When TiSnS3Se (P3m1, #156) is calculated with PBE+D3(BJ), the c44 is 12.36 GPa and the Poisson's ratio ν_H in the Hill approximation is 0.232. We ran Stillinger-Weber (force field) on Hg2Zn5S6Se (R3m, #160) and found that its c44 is 23.16 GPa.